{"compound": "gas-phase dissociative ionization e⁻ + Mo(EtCp)2 → Mo(EtCp)⁺ (rearranged) + EtCp + 2 e⁻", "method": "ωB97M-V//ωB97X-D3(BJ)", "remark": "not checked against measurements", "thermochemical threshold at 0 K [eV]": 11.04}
{"compound": "S⁻ formation from gaseous ZrS2 by electron-induced ion-pair dissociation, leaving ZrS⁺", "method": "r2SCAN-D4//ωB97X-D3(BJ)", "remark": "not checked against measurements", "thermochemical threshold at 0 K [eV]": 9.98}
{"compound": "gas-phase dissociative electron attachment e⁻ + SiF3(NMe2) → SiF2(NMe2) + F⁻", "method": "PBE0-D3(BJ)//ωB97X-D3(BJ)", "remark": "not checked against measurements", "thermochemical threshold at 0 K [eV]": 3.48}
{"compound": "dissociative electron attachment to gas-phase SnCl3(NC4H8) producing SnCl3⁻ and NC4H8", "system": "ligand: pyrrolidino", "method": "B2GP-PLYP-D3(BJ)//ωB97X-D3(BJ)", "remark": "not checked against measurements", "thermochemical threshold at 0 K [eV]": -1.58}
{"compound": "gas-phase DEA reaction LaCl2 + e⁻ → LaCl⁻ + Cl", "method": "r2SCAN-D4//ωB97X-D3(BJ)", "remark": "not checked against measurements", "thermochemical threshold at 0 K [eV]": 4.31}
{"compound": "the gas-phase dissociative ionization e⁻ + IrF2(NH2) → IrF2 + NH2⁺ + 2 e⁻", "method": "ωB97M-V//ωB97X-D3(BJ)", "remark": "not checked against measurements", "thermochemical threshold at 0 K [eV]": 13.56}
{"compound": "gas-phase dissociative ionization e⁻ + HiPr-amd → (CH3)2CHNC(CH3)NH⁺ (rearranged) + iPr + 2 e⁻", "system": "parent molecule: N,N'-diisopropylacetamidine", "method": "B2GP-PLYP-D3(BJ)//ωB97X-D3(BJ)", "remark": "this method's mean absolute error is over its lab check's limit", "thermochemical threshold at 0 K [eV]": 8.97}
{"compound": "gas-phase dissociative electron attachment e⁻ + ZnCpCl → ZnCp⁻ + Cl", "method": "r2SCAN-D4//ωB97X-D3(BJ)", "remark": "not checked against measurements", "thermochemical threshold at 0 K [eV]": 2.60}
{"compound": "the gas-phase dissociative ionization e⁻ + LaCl2(NEtMe) → LaCl(NEtMe) + Cl⁺ + 2 e⁻", "method": "B2GP-PLYP-D3(BJ)//ωB97X-D3(BJ)", "remark": "not checked against measurements", "thermochemical threshold at 0 K [eV]": 18.30}
{"compound": "the gas-phase dissociative ionization e⁻ + Ta(NtBu)F2 → Ta(NtBu)F + F⁺ + 2 e⁻", "method": "PBE0-D3(BJ)//ωB97X-D3(BJ)", "remark": "not checked against measurements", "thermochemical threshold at 0 K [eV]": 23.98}
{"compound": "gas-phase dissociative electron attachment e⁻ + SiMe3(NCO) → SiMe3 + NCO⁻", "method": "PBE0-D3(BJ)//ωB97X-D3(BJ)", "remark": "not checked against measurements", "thermochemical threshold at 0 K [eV]": 1.83}
{"compound": "gas-phase dissociative ionization e⁻ + ZnH(OEt) → ZnH + OEt⁺ (rearranged) + 2 e⁻", "method": "ωB97M-V//ωB97X-D3(BJ)", "remark": "not checked against measurements", "thermochemical threshold at 0 K [eV]": 9.93}
{"compound": "I⁻ formation from gaseous CoI(CO)2 by electron-induced ion-pair dissociation, leaving Co(CO)2⁺", "method": "ωB97M-V//ωB97X-D3(BJ)", "remark": "not checked against measurements", "thermochemical threshold at 0 K [eV]": 6.47}
{"compound": "e + BF(NH3) → NH3 + BF+ + 2e (dissociative ionization, gas phase)", "method": "B2GP-PLYP-D3(BJ)//ωB97X-D3(BJ)", "remark": "not checked against measurements", "thermochemical threshold at 0 K [eV]": 10.92}
{"compound": "the gas-phase dissociative electron attachment e⁻ + SiMeI2 → SiMeI⁻ + I", "method": "ωB97M-V//ωB97X-D3(BJ)", "remark": "not checked against measurements", "thermochemical threshold at 0 K [eV]": 0.65}
{"compound": "gas-phase dissociative electron attachment e⁻ + HfH(iPr)3 → Hf(iPr)3 + H⁻", "method": "r2SCAN-D4//ωB97X-D3(BJ)", "remark": "not checked against measurements", "thermochemical threshold at 0 K [eV]": 2.81}